When antiperovskite La3InN is calculated with GGA-PBE, the density is 6.67 g/cm³, the cohesive energy is 4.93 eV/atom and the states at Fermi level is 0.52 per eV per atom. In the lab, it shows a density of 6.821 g/cm³ (cubic, calculated from X-ray lattice parameter).
When Sr2CeO4 (Pbam) is calculated with r2SCAN+U, the density is 5.50 g/cm³ and the energy above competing phases is -36 meV/atom.
We ran GGA-PBE on BaPt2 (P6/mmm) and found that its density is 11.06 g/cm³, its energy above competing phases is 21 meV/atom, its cohesive energy is 5.07 eV/atom and its states at Fermi level is 0.16 per eV per atom.
When alpha-AlH3 is calculated with r²SCAN, the density is 1.49 g/cm³, the energy above competing phases is -69 meV/atom and the cohesive energy is 2.72 eV/atom. When AlH3 (R-3c) is measured, the density is 1.48 g/cm³ and the cohesive energy is 2.67 eV per atom.